{"formula": "Ga6N3AsP2", "sg": "P31m", "case": "Zn substituting for Ga (next to 3 N), 16.7% Zn", "xc": "vdW-DF-cx", "remark": "doubtful", "DOS near E_F (about ±0.4 eV) [states/eV per atom]": 0.129}
{"formula": "Ta5NbC6", "sg": "P2/m", "xc": "TPSS", "DOS near E_F (about ±0.4 eV) [states/eV per atom]": 0.312}
{"formula": "monoclinic Mo4Se3Te5", "sg": "Pm, no. 6", "xc": "DFT (r2SCAN)", "DOS near E_F (about ±0.4 eV) [states/eV per atom]": 0.310}
{"formula": "GeSb2Te4", "sg": "R-3m", "xc": "DFT (r2SCAN)", "DOS near E_F (about ±0.4 eV) [states/eV per atom]": 0.449}
{"formula": "cubic HfZrW4", "sg": "F-43m, no. 216", "xc": "optB88-vdW", "DOS near E_F (about ±0.4 eV) [states/eV per atom]": 0.484}
{"formula": "LiMnAs", "sg": "P4/nmm", "case": "Sn substituting for As, 25% Sn", "xc": "DFT-PBEsol", "remark": "not the ground state", "DOS near E_F (about ±0.4 eV) [states/eV per atom]": 0.553, "spin polarisation in the vicinity of the Fermi level [%]": -16.78, "total magnetization of the cell [μ_B]": 8.796, "maximum atom-resolved spin moment [μ_B]": 2.212}
{"formula": "Nb2CN", "sg": "Imm2", "xc": "r2SCAN+D3(BJ)-ATM", "DOS near E_F (about ±0.4 eV) [states/eV per atom]": 0.477}
{"formula": "trigonal TaSiC2", "sg": "P3m1, no. 156", "xc": "DFT-PBEsol", "DOS near E_F (about ±0.4 eV) [states/eV per atom]": 0.288}